Calculated properties

formula	symmetry	system	method	volume [Å³/atom]
In$_{3}$AlNAs$_{3}$	#156	biaxial ε$_{∥}$ = +1.2%, (0001) plane	r2SCAN meta-GGA	24.0